Simulation summary

[HSEsol] Nd₃Si₆N₁₁ (P4bm): formation energy from the elements = -1.5 eV/atom
[r2SCAN+U] low clinoferrosilite (iron(II) metasilicate): formation energy from the elements = -2.5 eV/atom [observed: formation enthalpy = -286 kcal/mol (clinoferrosilite)]